With transition-state theory on rev-vdW-DF2//r2SCAN+rVV10, we obtain for the reaction Mg(C5H5)2(g) → MgC5H5* + C5H5* (dissociative adsorption; MgC5H5 goes to the P atom and C5H5 to the Ga atom) at two bonded surface atoms (bare Ga and bare P) on adsorbate-free GaP(110) (1.25 nm² surface cell) (remark: r2SCAN+rVV10 missed its lab check on barriers) a log k (base 10, s⁻¹) referenced to the adsorbed state, T = 400 °C of 4.5, a log k (base 10, s⁻¹) referenced to the adsorbed state, T = 550 °C of 6.0 and a log k (base 10, s⁻¹) referenced to the adsorbed state, T = 700 °C of 7.1.

Calculations on the aqueous cleavage of the Si-O bond of SiH(CH3)2-OSiH3 (a cluster model of a silylated oxide or low-k film) by H3PO4 (extra explicit H2O: 3, etchant: 1 mol/L, pathway: direct, no adduct) with r2SCAN-D4/SMD//B3LYP-D4 (remark: this method missed its lab check) yield a maximum Gibbs energy rise from the reactants or any minimum to a later transition state at 25 °C of 87.1 kJ mol⁻¹ and a lg(k/s⁻¹) per bond from Eyring theory at 25 °C and c(etchant) = 1 mol/L of -2.5.

Calculations on the dissociation of adsorbed Si3H8 into adsorbed SiH3SiH2 and SiH3 on the Ni/Si-terminated NiSi(111) surface bearing 1.7 CH2CHCH2 per nm² (surface cell area 1.16 nm²) with rev-vdW-DF2 (remark: this method missed its lab check on clean surfaces' barriers; getting through the layer probably has a higher barrier; the saddle is mainly another motion than the bond's breaking) yield an intrinsic activation energy of the surface step, from the adsorbed reactant of 0.15 eV, a reverse barrier height, Eb,rev, from products at infinite separation on the surface of 1.53 eV, a transition-state energy referenced to the vapor-phase reactant of -0.48 eV and a transition-state energy relative to that on the clean surface, both referenced to the gas phase of -0.41 eV.

With RPBE ΔSCF on r2SCAN+rVV10 geometries, we obtain for a Cl atom (bonded to W, and to Al of the surface; Cl-W 2.72 Å, Cl-surface Al 2.27 Å) of intact adsorbed WOCl4 on bare NiAl(110) (coverage 1.08 per nm²) (remark: its lab check passed, but had no case like this; partly dissociated, with a bond stretched by over 18%) an EB(Cl 2p3/2) (EF = 0, calibrated to one experimental line) of 198.39 eV.

Calculations on AlH(CH3) adsorbed on Al-terminated γ-TiAl(110) precovered with 7.3 Br per nm² (1.37 nm² cell) with rev-vdW-DF2 (remark: this method missed its lab check on clean surfaces; the surface itself rearranges; the layer rearranges into a lower form than its reference; an adsorbed state may be short-lived; the layer has a lower arrangement that the search missed; may include a further rebuilding of the surface) yield a ΔEf vs. Al(s) and CH4(g) of -0.28 eV and a shift in adsorption energy vs. the clean surface (positive if weaker) of 0.02 eV.

With G0W0@ωB97X-D3(BJ)//ωB97X-D3(BJ), we obtain for gaseous Ir(hfac) (name: (hexafluoroacetylacetonato)iridium) (remark: not checked against measurements) an IE of occupied level 25, numbered from the top with degenerate levels merged of 38.4 eV.

Calculations on the band of the antisymmetric Zr-O stretch of OH bonded to In and Zr (mixed with the bend of OH bonded to In and Zr; one mode per cell) at the reacting site after the step O-ZrCl3* + H2O → O-ZrCl2(OH)* + HCl (earlier: ZrCl4 binds at O-H and loses Cl as HCl) on amorphous InGaZnO4 slab bearing 6.9 OH per square nanometer of surface (cell area 1.2 nm²) with rev-vdW-DF2 (remark: such values missed their lab check in r2SCAN+rVV10; one small patch, and a learned potential made the glass; other bonds also changed, which the equation doesn't show; the product may have lower forms) yield a wave number (harmonic) of 424 1/cm.

Calculations on Ir on Ga's site in β-Ga2O3 [C2/m] (charge +2, spin 1, on the Ga site with 6 O at a mean 2.00 Å, about Cs symmetry, nucleus: Ga with 4 O at 1.82 to 1.90 Å, 3.41 Å from the atom with the most spin, mean of 2 alike) with PBEsol on HSE06 geometries yield a ⁶⁹Ga quadrupolar coupling constant CQ of 23.7 MHz and an integrated spin magnetization in the atom's Voronoi volume of 0.002 electrons.